Calculated properties

reaction star-C4* → CCC* + C* on Co/Si-terminated CoSi(100), star-C4: three bare carbon atoms around a fourth / harmonic transition-state theory on RPBE//rev-vdW-DF2 / log10 of the rate constant of the forward reaction in s⁻¹ at 200 °C -1.7 / log10 of the rate constant of the forward reaction in s⁻¹ at 300 °C 1.0 / log10 of the rate constant of the forward reaction in s⁻¹ at 400 °C 2.9
the reaction SiCl2F* → SiCl2* + F* on Si-terminated Mo3Si(110) / harmonic transition-state theory on r²SCAN+rVV10//rev-vdW-DF2 (remark: the same calculation in rev-vdW-DF2 missed its lab check on barriers) / log10 of the rate constant of the forward reaction in s⁻¹ at 200 °C 5.4 / log10 of the rate constant of the forward reaction in s⁻¹ at 300 °C 6.7 / log10 of the rate constant of the forward reaction in s⁻¹ at 400 °C 7.7 / log₁₀(k_−1/s⁻¹), reverse step, per site with θ = 1 for each reacting adsorbate, T = 300 °C 9.5
decomposition of surface-bound CH$_3$CCH to CH$_2$CCH* and H* on Ru/Si-terminated CsCl-type RuSi (110) / harmonic transition-state theory on RPBE//rev-vdW-DF2 / log10 of the rate constant of the forward reaction in s⁻¹ at 200 °C 3.7 / log10 of the rate constant of the forward reaction in s⁻¹ at 300 °C 5.2 / log10 of the rate constant of the forward reaction in s⁻¹ at 400 °C 6.2 / log₁₀(k_−1/s⁻¹), reverse step, per site with θ = 1 for each reacting adsorbate, T = 300 °C 10.3 / log10 γ at 300 °C, γ = reaction probability per gas-surface collision -5.6
BC* → B* + C* on Al$_3$Ti(110) (Al-terminated) / harmonic transition-state theory on r²SCAN+rVV10//rev-vdW-DF2 (remark: the same calculation in rev-vdW-DF2 missed its lab check on barriers; the saddle has no imaginary mode on a rigid slab; the surface itself rearranges) / log10 of the rate constant of the forward reaction in s⁻¹ at 200 °C -10.4 / log10 of the rate constant of the forward reaction in s⁻¹ at 300 °C -6.3 / log10 of the rate constant of the forward reaction in s⁻¹ at 400 °C -3.4
dissociation of adsorbed SiF$_3$ into SiF$_2$* and F* on Si-terminated C54 TiSi$_2$(111) / harmonic transition-state theory on rev-vdW-DF2 (remark: this method missed its lab check on barriers) / log10 of the rate constant of the forward reaction in s⁻¹ at 200 °C 8.0 / log10 of the rate constant of the forward reaction in s⁻¹ at 300 °C 8.8 / log10 of the rate constant of the forward reaction in s⁻¹ at 400 °C 9.3 / log₁₀(k_−1/s⁻¹), reverse step, per site with θ = 1 for each reacting adsorbate, T = 300 °C 12.5
Ru(0001) surface reaction step RuOF$_4$(s) + Si(CH$_3$)$_3$(s) → RuOF$_3$(s) + SiF(CH$_3$)$_3$(s), with (s) denoting an adsorbed surface species / harmonic transition-state theory on r²SCAN+rVV10//rev-vdW-DF2 (remark: the same calculation in rev-vdW-DF2 missed its lab check on barriers; no saddle, as the path falls straight to the products; further bonds break past the saddle) / log10 of the forward rate coefficient in s⁻¹ per surface site at 200 °C, for unit coverages of the reactants 10.1 / log10 of the forward rate coefficient in s⁻¹ per surface site at 300 °C, for unit coverages of the reactants 10.6 / log10 of the forward rate coefficient in s⁻¹ per surface site at 400 °C, for unit coverages of the reactants 11.0 / log₁₀(k_−1/s⁻¹), reverse step, per site with θ = 1 for each reacting adsorbate, T = 300 °C 4.2
transformation of surface-bound Ti(NH$_3$)Cl into surface-bound Ti(HCl)(NH$_2$) on the nitrogen/titanium-terminated (100) face of TiN / harmonic transition-state theory on rev-vdW-DF2 (remark: this method missed its lab check on barriers) / log10 of the rate constant of the forward reaction in s⁻¹ at 200 °C -4.9 / log10 of the rate constant of the forward reaction in s⁻¹ at 300 °C -1.7 / log10 of the rate constant of the forward reaction in s⁻¹ at 400 °C 0.5 / log10 k$_r$ (s⁻¹) for the reverse reaction at 300 °C 10.3
the reaction Ru(EtCp)* + H* → Ru* + EtCpH* on Al-terminated RuAl(100), EtCpH: 1-ethylcyclopentadiene / harmonic transition-state theory on rev-vdW-DF2 (remark: this method missed its lab check on barriers; the saddle is only one stage's, and another may be higher; a much lower path may exist; DFT didn't follow the whole path) / log10 of the forward rate coefficient in s⁻¹ per surface site at 200 °C, for unit coverages of the reactants -13.5 / log10 of the forward rate coefficient in s⁻¹ per surface site at 300 °C, for unit coverages of the reactants -8.8 / log10 of the forward rate coefficient in s⁻¹ per surface site at 400 °C, for unit coverages of the reactants -5.5 / log₁₀(k_−1/s⁻¹), reverse step, per site with θ = 1 for each reacting adsorbate, T = 300 °C 6.3
the reaction H2* → 2 H* on Mo(111) / harmonic transition-state theory on r²SCAN+rVV10//rev-vdW-DF2 (remark: the same calculation in rev-vdW-DF2 missed its lab check on barriers) / log10 of the rate constant of the forward reaction in s⁻¹ at 200 °C 12.9 / log10 of the rate constant of the forward reaction in s⁻¹ at 300 °C 12.9 / log10 of the rate constant of the forward reaction in s⁻¹ at 400 °C 12.9 / log₁₀(k_−1/s⁻¹), reverse step, per site with θ = 1 for each reacting adsorbate, T = 300 °C 3.6 / log10 γ at 300 °C, γ = reaction probability per gas-surface collision -0.1
*CH$_3$CHCH$_2$ → *CH$_3$CHCH + *H on the Co/Si-terminated CoSi$_2$(110) facet / harmonic transition-state theory on RPBE//rev-vdW-DF2 (remark: the barrier may be too low, as DFT didn't follow the whole path) / log10 of the rate constant of the forward reaction in s⁻¹ at 200 °C 2.8 / log10 of the rate constant of the forward reaction in s⁻¹ at 300 °C 4.5 / log10 of the rate constant of the forward reaction in s⁻¹ at 400 °C 5.8 / log₁₀(k_−1/s⁻¹), reverse step, per site with θ = 1 for each reacting adsorbate, T = 300 °C 6.0 / log10 γ at 300 °C, γ = reaction probability per gas-surface collision -8.5
surface reaction Al(CH₃)₃(ads) + RhCl(PF₃)₂(ads) → Al(CH₃)₃Cl(ads) + Rh(PF₃)₂(ads) on Al/Rh-terminated RhAl(110) / harmonic transition-state theory on optB88-vdW//rev-vdW-DF2 (remark: the same calculation in rev-vdW-DF2 missed its lab check on barriers; only an estimate, as no saddle converged) / log10 of the forward rate coefficient in s⁻¹ per surface site at 200 °C, for unit coverages of the reactants 9.1 / log10 of the forward rate coefficient in s⁻¹ per surface site at 300 °C, for unit coverages of the reactants 9.5 / log10 of the forward rate coefficient in s⁻¹ per surface site at 400 °C, for unit coverages of the reactants 9.7
the reaction Si3H8* → SiH3SiH2SiH2* + H* on Si-terminated ZrSi2(021) (axes c < a < b) / harmonic transition-state theory on RPBE//rev-vdW-DF2 (remark: a pose with a barely broken bond is lower; the reactant is unbound in this method, so this means little) / log10 of the rate constant of the forward reaction in s⁻¹ at 200 °C 10.8 / log10 of the rate constant of the forward reaction in s⁻¹ at 300 °C 11.2 / log10 of the rate constant of the forward reaction in s⁻¹ at 400 °C 11.4
decomposition of surface-bound Rh(cyclo-CCHCHCHCH)(CH$_2$CHCHCH$_2$) to adsorbed Rh(CH$_2$CHCHCH$_2$) and adsorbed cyclo-CCHCHCHCH on rhodium (111) / harmonic transition-state theory on optB88-vdW//rev-vdW-DF2 (remark: the same calculation in rev-vdW-DF2 missed its lab check on barriers) / log10 of the rate constant of the forward reaction in s⁻¹ at 200 °C 3.7 / log10 of the rate constant of the forward reaction in s⁻¹ at 300 °C 5.2 / log10 of the rate constant of the forward reaction in s⁻¹ at 400 °C 6.3 / log₁₀(k_−1/s⁻¹), reverse step, per site with θ = 1 for each reacting adsorbate, T = 300 °C 12.5
*AlH(CH$_3$)$_2$ → *Al(CH$_3$)$_2$ + *H on the Al/Sc-terminated Al$_3$Sc(111) facet / harmonic transition-state theory on rev-vdW-DF2 (remark: this method missed its lab check on barriers) / log10 of the rate constant of the forward reaction in s⁻¹ at 200 °C 12.8 / log10 of the rate constant of the forward reaction in s⁻¹ at 300 °C 12.8 / log10 of the rate constant of the forward reaction in s⁻¹ at 400 °C 12.8 / log₁₀(k_−1/s⁻¹), reverse step, per site with θ = 1 for each reacting adsorbate, T = 300 °C 10.4 / log10 γ at 300 °C, γ = reaction probability per gas-surface collision 0.0
MoNBr$_3$* dissociation to MoNBr$_2$* and Br* on the Mo/N termination of β-Mo$_2$N(001) / harmonic transition-state theory on r²SCAN+rVV10//rev-vdW-DF2 (remark: the same calculation in rev-vdW-DF2 missed its lab check on barriers; the barrier may be far too high, as the path may not begin at the reactant's lowest pose) / log10 of the rate constant of the forward reaction in s⁻¹ at 200 °C 8.6 / log10 of the rate constant of the forward reaction in s⁻¹ at 300 °C 9.3 / log10 of the rate constant of the forward reaction in s⁻¹ at 400 °C 9.8 / log₁₀(k_−1/s⁻¹), reverse step, per site with θ = 1 for each reacting adsorbate, T = 300 °C 8.6
H loss from cyclo[CCHCHCHCH]* to the surface, giving cyclo[CCCHCHCH]* + H*, on Al/Co-terminated CoAl(110) / harmonic transition-state theory on optB88-vdW//rev-vdW-DF2 (remark: the same calculation in rev-vdW-DF2 missed its lab check on barriers) / log10 of the rate constant of the forward reaction in s⁻¹ at 200 °C 9.5 / log10 of the rate constant of the forward reaction in s⁻¹ at 300 °C 10.2 / log10 of the rate constant of the forward reaction in s⁻¹ at 400 °C 10.7 / log₁₀(k_−1/s⁻¹), reverse step, per site with θ = 1 for each reacting adsorbate, T = 300 °C 5.0